Within r²SCAN+D4, a (110)-oriented surface of CaC2-type CeC₂ (13.1 Å thick film) (remark: doubtful: the average over energy may be far from the value at the Fermi level itself, and can even change the other way) is found to have a density of states within about 0.2 eV of the Fermi level of 1.675 states/eV per atom.
Within PBEsol, Pt₃Te₈ (space group R3̄, #148) (remark: without LO-TO splitting) is found to have a top optical phonon of 166 cm⁻¹.